{"formula": "SrLuCuSe2S", "sg": "Cmc21", "xc": "r2SCAN", "CBM effective mass [m_0]": 0.60}
{"formula": "PdBaTe₂O₆", "sg": "C2/c, no. 15", "xc": "PBEsol", "bulk modulus [GPa]": 41}
{"formula": "ZnNaSeH", "sg": "R3̄m, no. 166", "case": "ε_biax = -1.5% in the (112̄0) plane", "xc": "r2SCAN+SOC", "V/N [Å³/atom]": 17.9}
{"formula": "ordered AgHg₂BSe₁.₅S₂.₅", "sg": "P1, no. 1", "xc": "PET-MAD-S 1.6 (machine-learned potential)", "formation energy from the elements [eV per atom]": -0.27}
{"formula": "Mn-Fe-Pt-Ni compound MnFePt₄Ni₄", "sg": "P2/m, no. 10", "xc": "r2SCAN+rVV10", "remark": "not the ground state", "net magnetic moment μ [μ_B/atom]": 1.06}
{"formula": "Ga2Al2As3P", "sg": "R3m", "xc": "PBEsol", "calculated energy band gap [eV]": 1.05}
{"formula": "ordered Ba₀.₅Sr₀.₅FeC₃", "sg": "Fm3̄m, no. 225", "case": "in the unit cell of BaSrFe₂O₆", "xc": "PBEsol+DMFT", "calculated energy band gap [eV]": 0.00}
{"formula": "ordered Cd₀.₆Hg₀.₄S", "sg": "R3m, no. 160", "case": "-1% [0001] uniaxial strain", "xc": "Stillinger-Weber (force field)", "remark": "without LO-TO splitting", "ω_max(Γ) [cm⁻¹]": 380}
{"formula": "Sc₃FeO (scandium iron oxide)", "sg": "Pm3̄m, no. 221", "case": "under biaxial strain of -1.5% in the (111) plane, other dimensions fixed", "xc": "PBEsol", "net magnetic moment μ [μ_B/atom]": 0.23}
{"formula": "Al-Pb compound Al₄Pb", "sg": "I4/m, no. 87", "xc": "r2SCAN", "remark": "without LO-TO splitting", "ω_max(Γ) [cm⁻¹]": 271}
{"formula": "NaBi₂TaO₆ (sodium bismuth tantalum oxide)", "sg": "R3, no. 146", "case": "ε_biax = +1.5% in the (101̄0) plane", "xc": "PBEsol", "frequency of the lowest Γ-point optical mode (negative values denote imaginary frequencies) [cm⁻¹]": 79.71, "ε_∞ (isotropic average)": 5.519, "long-wavelength refractive index n_∞ averaged over polarisation directions": 2.349}
{"formula": "Zr-Pd-Ga compound ZrPd₅Ga", "sg": "P4/mmm, no. 123", "xc": "r2SCAN", "cell parameter a [angstrom]": 4.010, "length of lattice vector c [angstrom]": 7.006, "crystallographic density D_x [g/cm³]": 10.21, "average distance from each atom to its closest neighbor [angstrom]": 2.603}